First-principles data

HSE06 on r2SCAN geometries run on SiGe (F-43m) with In on 3.12% of the Si sites (7.3×10²⁰ cm⁻³), ordered alloy, periodic array of neutral dopants, at the undoped r2SCAN lattice, no spin-orbit coupling (remark: not checked against measurements) finished: valence-band shift ΔEv relative to the undoped crystal, aligned at the host cores = 0.189 eV, spectral weight PKm(k) of the valence band edge state = 89 %, VBM weight on In = 5.4 %, shift of the conduction band minimum on doping, referenced to the host atomic cores = 0.047 eV, CBM spectral weight = 98 %, indium character of the conduction band edge = 1.1 %
PBEsol run on (102) TB in C54 TiSi2, axis convention a < b < c (shortest to longest) (remark: not checked against measurements) finished: γGB = 1.092 J m-2
r2SCAN on HSE06 geometries run on rutile (TiO2), Cu_Ti center, charge -2, spin 1/2, about C2h symmetry, nucleus: O with 2 Ti at 1.82 to 1.91 Å and 1 Cu at 2.10 Å, 2.1 Å from the atom with the most spin, mean of 2 alike (remark: in a test radical the isotropic part was over 25% off the all-electron value) finished: ¹⁷O hyperfine coupling (Axx + Ayy + Azz)/3 = -20.6 MHz, electron–nuclear dipolar coupling constant T for ¹⁷O (A∥ = A_iso + 2T) = -8.79 MHz
harmonic transition-state theory on optB88-vdW//rev-vdW-DF2 run on the reaction Cu(CH3N(CH3)CH2CH(CH2)O)* → Cu* + CH3N(CH3)CH2CH(CH2)O* on Al-terminated θ-CuAl2(001) (remark: the same calculation in rev-vdW-DF2 missed its lab check on barriers) finished: decadic logarithm of the forward rate coefficient in s⁻¹ at 200 °C = 7.3, decadic logarithm of the forward rate coefficient in s⁻¹ at 300 °C = 8.3, decadic logarithm of the forward rate coefficient in s⁻¹ at 400 °C = 8.9
B3LYP-D4/C-PCM run on intermediate in the aqueous oxidation of the Si-H bond of Si(OH)2F-H by H2O2, 3 further explicit waters, etchant at 1 mol/L, multistep oxidation; at this point: adduct finished: distance between the central Si and the leaving H = 1.481 Å
HSE06 run on indium gallium zinc oxide (InGaZnO4) (P2/m, No. 10), V_Zn–W_In complex, Ga and Zn ordered in rows, charge +2, spin 1/2, on the In site with 6 O at a mean 2.19 Å, about C1 symmetry, nucleus: W with 7 O at 1.80 to 2.38 Å, part of the defect, 4.26 Å from the atom with the most spin (remark: transition-metal guests' couplings missed their lab check; not fully relaxed; the PAW potential made test molecules' isotropic parts too large; the isotropic part lacks core polarization; in a test radical the isotropic part was over 25% off the all-electron value) finished: tungsten-183 principal hyperfine parameter of least magnitude = -0.02 MHz, ¹⁸³W A-tensor principal component with the second-largest absolute value = -0.06 MHz, largest-magnitude ¹⁸³W HFC principal component = -0.18 MHz
r2SCAN run on Σ3 (331)/(5 5 11)[1-10] asymmetric tilt grain boundary in fcc Rh (remark: this method missed its lab check) finished: γGB = 0.674 J m-2, ΔV/A = 0.16 Å
PBE0-D3(BJ)/SMD//B3LYP-D4 run on process NH2OH + Si(OH)3(OSiF(OH)2) → SiF(OH)2(ONH2) + Si(OH)4 in the aqueous phase, un-ionized molecules at 1 M in pure water, without explicit solvation (remark: checked against only a few measurements) finished: Gibbs free energy of reaction at 25 °C = 19.2 kJ/mol
RPBE//rev-vdW-DF2 run on Al(acac)(CH3)2 adsorbed on Al-terminated RuAl(100), acac: acetylacetonate (remark: the same calculation in rev-vdW-DF2 missed its lab check) finished: Ead (negative = bound) = -0.83 eV, formation energy referenced to solid Al and gas-phase CH4, H2O and H2 = 4.96 eV
scalar-relativistic MP2 run on two-atom system of uncharged Xe and Hg in free space, lowest electronic state found, relative to the separated-atom limit (remark: not checked against measurements) finished: interaction energy at a separation of 0.45 Å = 6409.0 eV, interaction energy at a separation of 0.5 Å = 4659.5 eV, interaction energy at a separation of 0.6 Å = 2623.5 eV, interaction energy at a separation of 0.7 Å = 1528.2 eV, interaction energy at a separation of 0.8 Å = 933.1 eV, interaction energy at a separation of 0.9 Å = 590.1 eV
PBEsol run on Ca-Ag compound CaAg2 (Imma, No. 74), r2SCAN-relaxed structure, a < b < c finished: ballistic conductance per unit area across the (001) plane = 0.479 ×10¹⁵ S/m², ballistic conductance per unit area across the (100) plane = 0.548 ×10¹⁵ S/m², ballistic conductance per unit area across the (010) plane = 0.418 ×10¹⁵ S/m², ballistic conductance per unit area across the (110) plane = 0.544 ×10¹⁵ S/m², ballistic conductance per unit area across the (101) plane = 0.542 ×10¹⁵ S/m², ballistic conductance per unit area across the (011) plane = 0.446 ×10¹⁵ S/m²
r2SCAN+rVV10 run on amorphous SiO2 film surface with an areal OH density of 4.1/nm², reaction O-H* + Ru(cymene)(chd) → O-Ru(cymene)(chd·H)* (Ru(cymene)(chd) = (1,3-cyclohexadiene)(p-cymene)ruthenium) at a full inhibitor layer of acetic acid (bound by AcOH + OH* → C2H3O2* + H2O; 3.4 per nm²), less one molecule per cell,, surface cell area 1.45 nm² (remark: not checked against measurements; one patch of a glass that a learned potential made; the slab has a lower form) finished: ΔE, separated reactants → adsorbed products = -0.30 eV
RPBE//r2SCAN+rVV10 run on clean Si(001)-(2×1) surface, εxx = εyy = −3.0%, reaction Sn (adatom) + Si (top layer) → Sn (top layer) + Si (adatom) (an adatom's exchange into the top layer), 2.22 nm² supercell (remark: not checked against measurements) finished: Ea = 1.51 eV, backward reaction barrier = 0.85 eV
PBE0-D3(BJ)//ωB97X-D3(BJ) run on gaseous AlH(iPr), name: hydrido(isopropyl)aluminium (remark: not checked against measurements) finished: vertical IP = 7.17 eV, vertical electron affinity (VEA) = 0.58 eV, AEA = 0.94 eV, vertical detachment energy (VDE) of the anion = 1.17 eV
unimolecular rate theory on CCSD(T)//PBE0-D3(BJ) run on gaseous cyclo[CH(SiI3)CHCHCHCH], 10 Pa in N2 diluent (100 Pa) (remark: the same calculation in ωB97M-V missed its lab check on main-group rates; faster routes may be missing) finished: decadic logarithm of the maximum total rate coefficient for single-step unimolecular decomposition in s⁻¹ at 100 °C = -20.5, decadic logarithm of the maximum total rate coefficient for single-step unimolecular decomposition in s⁻¹ at 200 °C = -11.9, decadic logarithm of the maximum total rate coefficient for single-step unimolecular decomposition in s⁻¹ at 300 °C = -6.3, decadic logarithm of the maximum total rate coefficient for single-step unimolecular decomposition in s⁻¹ at 400 °C = -2.3, T at which k_uni,max = 0.01 s⁻¹ (upper bound, all one-step unimolecular decomposition channels) = 410 °C
ωB97M-V//PBE0-D3(BJ) run on gas-phase reaction SiCl3(OPh) → SiCl3 + OPh (remark: not checked against measurements) finished: bond-breaking enthalpy at 298 K = 414.5 kJ/mol, G(products) − G(reactants) at 298 K and 1 bar = 359 kJ/mol, G(products) − G(reactants) at 500 K and 1 bar = 318 kJ/mol, G(products) − G(reactants) at 700 K and 1 bar = 277 kJ/mol
r2SCAN + Boltzmann transport with a constant mean free path run on BaMg2Sn2 (P4/nmm), r2SCAN structure (remark: this method missed its lab check; may not be converged; so anisotropic that a polycrystal's value can lie far from the mean) finished: apparent Hall density at T = 295 K based on the magnitude of the average RH = 2.46 ×10²² cm⁻³, ratio of Hall mobility to mean free path (in nm) at 295 K = 0.509 cm²/(V s)
LC-ωPBE-D3(BJ)/SMD//B3LYP-D4 run on Si-C bond breaking by HF2⁻ in the water-solvated SiF3-CH3 cluster model of a low-permittivity organosilicate, 1 further explicit water, etchant at 1 mol/L, associative path (remark: this method missed its lab check; B3LYP-D4 and ωB97M-V disagree, so the saddle may be misplaced; with so few waters the separated reactants lie too high, so the etchant seems too reactive) finished: Gibbs free energy barrier at 25 °C (largest rise from the reactants or any preceding minimum) = 132.1 kJ/mol, decadic logarithm of the Eyring–Polanyi rate per bond in s⁻¹ at 25 °C with etchant at 1 mol dm⁻³ = -10.3
r2SCAN run on N-doped Σ9 (114)[1-10] symmetric tilt grain boundary in bcc Mo, interstitial solute, areal density 1.19 nm⁻² finished: minimum N-Mo distance = 2.15 Å, Bader charge on the nitrogen solute = -1.52 e, Δδn (normal expansion, relative to clean GB) = 0.05 Å
HISS run on Ge dangling bond (backed by three O) with added H near the interface of nitrided GeO2 on Ge(001), 5.1 Å from interface 1 on the amorphous GeO2 side (remark: one site in one model; a lower structure may be missing; not checked against measurements) finished: ΔE_rxn for passivation (ref. molecular H2, EF at Ge midgap, neg. = exothermic) = -1.45 eV
r2SCAN-D4//ωB97X-D3(BJ) run on gas-phase dissociative electron attachment e⁻ + TiCl3(NMe2) → TiCl3 + NMe2⁻ (remark: not checked against measurements) finished: thermochemical reaction threshold ΔE(0 K) = 2.78 eV
transition-state theory on r2SCAN+rVV10 run on amorphous Al2O3 film surface with an areal OH density of 7.2/nm², reaction Mo(CO)6 → Mo(CO)5* + CO at a full inhibitor layer of trichloro(propyl)silane (bound by Si(nPr)Cl3 + H* → SiC3H7Cl2* + HCl; 2.7 per nm²), less one molecule per cell,, at a gas pressure of 10 Pa, in a 1.11 nm² simulation cell (remark: not checked against measurements; an unconfirmed saddle; one patch of a glass that a learned potential made; the slab has a lower form; with estimated vibrations) finished: Arrhenius parameter Ea for the rate constant from the adsorbed state at 250 °C = 1.48 eV, log10 of the attempt frequency for reaction from the adsorbed state in s⁻¹ at 250 °C = 11.7, common logarithm of the forward reaction rate coefficient (per second, from the adsorbed state) at 250 °C = -2.5, log10(k_rev/s⁻¹) at 250 °C = 7.1, lg of the reactive collision probability at the surface at 250 °C = -12.1
LDA on r2SCAN+rVV10 geometries run on polar Pca2_1 Hf0.5Zr0.5O2(001) slab between the (110) faces of two tungsten electrodes shorted together, 8 cation planes thick, ordered alloy, bcc W strained to fit the film, abrupt single-domain model, polarization counted from cubic fluorite, with 1/2 O added and 1/2 H added for each outermost cation at its top interface, polarized toward the top interface (remark: not checked against measurements) finished: Ez in the film (+z along the out-of-plane polarization) = 0.5 MV/cm
r2SCAN run on S at the Σ13 symmetric tilt grain boundary of fcc Cu with boundary plane (320) and tilt axis [001], lowest-energy interstitial site, one solute atom per 0.69 nm² (remark: this method missed its lab check) finished: E_seg relative to a substitutional site in bulk Cu (negative if bound) = -0.57 eV